Calculated properties

rutile SnO₂ in P4₂/mnm, tetragonal, point defect Cr_Sn, charge +2, spin 1, about C2v symmetry, nucleus: O with 2 Sn at 2.21 Å and 1 Cr at 2.26 Å, 2.26 Å from the atom with the most spin by DD-PBE0 on HSE06 geometries => isotropic part of the ¹⁷O hyperfine tensor -27.4 MHz, A_dip(¹⁷O) (A∥ = A_iso + 2A_dip) -66.8 MHz, ¹⁷O quadrupole coupling constant -13.4 MHz, atomic spin population (Voronoi partitioning) 0.921 electrons
O-site vacancy in 1:2 In:Ga amorphous oxide (cation atomic ratio), 180-atom sample no. 7 by HISS + transition-state theory with r2SCAN prefactors (remark: a learned potential made the glass; not checked against measurements) => log D_0 (base 10, D_0 in cm²/s) from the Arrhenius relation D = D_0 exp(-E_a/kT), q = +2, 100 to 400 °C 0.0
palladium at the coincidence-lattice interface of rhodium (111) with the oxygen-terminated (0001) face of α-quartz SiO₂, substituting on the most compressed Rh site, one solute atom per 0.81 nm², matched at 13:4 surface cells, rotated by 13.9°, SiO2 strained by -1.5% and -1.5% by r2SCAN (remark: not checked against measurements; an idealized interface, with no sites tried inside the SiO2) => segregation energy from substitutional solution in bulk rhodium (negative when the solute is bound) -0.02 eV
a-InZnO (In:Zn = 1:2), Zn atom (bonded to 4 O; 3.12 Å from the defect) at interstitial H (charge -1; as H on metal; nearest metals Zn at 1.6 Å, In at 1.8 Å, Zn at 2.4 Å, Zn at 2.9 Å and Zn at 3.1 Å) by r2SCAN (remark: not checked against measurements; a learned potential made the glass; usually not the lowest form at this charge; without the cell's charged background, about 0.2 eV higher per unit of positive charge; with the core hole its sign may differ) => Zn 1s binding energy shift without final-state effects, relative to the Zn average in the defect-free film 0.19 eV, initial-state Zn 1s core-level binding energy shift relative to the same atom in the defect-free structure -0.09 eV
4H-SiC, point defect Re_Si, 4H polytype, charge +2, spin 1/2, on the quasi-cubic site of Si, about C1 symmetry, nucleus: Si with 4 C at 1.86 to 1.93 Å, 3.11 Å from the atom with the most spin by DD-PBE0 on HSE06 geometries (remark: the isotropic part lacks core polarization) => ²⁹Si isotropic hf coupling (A_xx + A_yy + A_zz)/3 -31.6 MHz, anisotropic ²⁹Si hyperfine constant b (A∥ = a + 2b) -2.84 MHz
dissociation of adsorbed Hf(NH₂)I₃ into adsorbed Hf(NH₂)I₂ and I on the Hf/N-terminated HfN(100) surface by RPBE//rev-vdW-DF2 => energy barrier for the surface reaction from the adsorbed initial state 0.56 eV
amorphous In-Ga-Zn-O (In:Ga:Zn = 10:1:1), O atom (bonded to 3 In and 1 Zn; 2.64 Å from the defect) at interstitial H (charge -1; as H on metal; nearest metals In at 1.8 Å, Zn at 2.2 Å, In at 2.8 Å, In at 3.2 Å and In at 3.2 Å) by LAK on r2SCAN geometries (remark: such values missed their lab check; a learned potential made the glass; usually not the lowest form at this charge; includes a lasting rearrangement of the glass) => ¹⁷O C_Q 1.79 MHz
aqueous conversion of [Zr(C9H6NO)(OH)(H2O)4]²⁺ (distorted pentagonal bipyramidal, singlet, ligand bound by 1 phenolic O and 1 ring N) to [Zr(C9H7NO)(OH)2(H2O)4]²⁺ (pentagonal bipyramidal, singlet, ligand bound by 1 phenolic O, protonated at ring N), balanced by liquid water; ligand, in any protonation state: 8-hydroxyquinolinate by r2SCAN-D4/SMD//B3LYP-D4 with no outer waters (remark: not checked against measurements) => Gibbs energy change under standard-state conditions at 25 °C 2.5 kJ/mol
amorphous phase of HfAl₂O₅, reaction Hf-O + H2 → Hf-H + H-O of one molecule with one Hf-O bond, at one 2.07 Å bond picked for a low product, with the attacked Hf bonded to 7 O, and the leaving O to 2 Al and 1 Hf at angles of 103° and 104° to the bond by r2SCAN on r2SCAN+rVV10 geometries (remark: barely checked against measurements; a learned potential made the glass; probably about 0.2 eV too low, to judge by coupled cluster on molecules; the search is unsure in glasses with a metal; the attacked bond doesn't fully break; a higher saddle may lie on the way) => TS energy (relative to the isolated molecule and bare glass) 1.71 eV, E_a (from the molecule's lowest state next to the bond) 1.05 eV
amorphous In-Ga-Zn-O (In:Ga:Zn = 3:1:1), O atom (bonded to 2 In and 1 Ga; 2.41 Å from the defect) at an O vacancy holding one H (charge +1; as H on metal; the missing O was bonded to 3 In and 1 Zn; nearest metals In at 2.1 Å, In at 2.2 Å, Zn at 2.2 Å, In at 2.4 Å and Ga at 2.9 Å) by LAK on r2SCAN geometries (remark: such values missed their lab check; a learned potential made the glass) => ¹⁷O C_Q 5.97 MHz
aqueous conversion of [Ba(C6H5O2)(H2O)8]⁺ (capped square antiprismatic, singlet, ligand bound by 1 phenolic O, protonated at phenolic O) to [Ba(C6H5O2)(H2O)6]⁺ (pentagonal bipyramidal, singlet, ligand bound by 1 phenolic O, protonated at phenolic O), balanced by liquid water; ligand, in any protonation state: catecholate by PBE0-D3(BJ)/SMD//B3LYP-D4 with no outer waters (remark: not checked against measurements) => Gibbs energy change under standard-state conditions at 25 °C -6.4 kJ/mol
non-crystalline InGaZnO₄ formed by cooling at 3 kelvin per picosecond, O atom (bonded to 1 In, 1 Ga and 2 Zn; 3.58 Å from the defect) at interstitial H (charge -1; as H on metal; nearest metals Zn at 1.6 Å, Ga at 1.7 Å, Zn at 3.0 Å, Ga at 3.2 Å and In at 3.3 Å) by r2SCAN (remark: not checked against measurements; a learned potential made the glass; usually not the lowest form at this charge; without the cell's charged background, about 0.2 eV higher per unit of positive charge; with the core hole its sign may differ) => O 1s binding energy shift without final-state effects, relative to the O average in the defect-free film 0.67 eV, initial-state O 1s core-level binding energy shift relative to the same atom in the defect-free structure 0.32 eV
AlOs in Pm3̄m, cubic, W diffusion via vacancies, on Al's site, paired with a vacancy of Al by r2SCAN (remark: this method missed its lab check) => activation energy of diffusion at a fixed vacancy concentration 5.74 eV
added carbon atom in amorphous MoN, mean over cells by r2SCAN (remark: not checked against measurements; a most stable site has a host atom moved to another place, and a lower one may have been missed; the glass itself settled at a saddle, which makes this unsure; leaves out a cell with no converged saddle; a learned potential made the glass) => ZPE contribution to the diffusion activation energy -0.04 eV
HfC in Fm3̄m, cubic, Sn diffusion via vacancies, on C's site, paired with a vacancy of C by RPBE on r2SCAN geometries (remark: not checked against measurements; activation energies built on it missed their lab check) => migration barrier in all three dimensions 3.31 eV, highest saddle-point energy for solute jumps, relative to the most stable solute–vacancy pair 2.53 eV
pristine GaN(101̄0), F atom (bonded to W, and to Ga of the surface; F-W 2.07 Å, F-surface Ga 1.98 Å) of intact adsorbed WF6, coverage 1.01 per nm² by PBEsol ΔSCF on r2SCAN+rVV10 geometries (remark: not checked against measurements; partly dissociated, with a bond stretched by over 18%) => F 1s XPS chemical shift referenced to the F atom bonded to W in the free WF₆ molecule -2.86 eV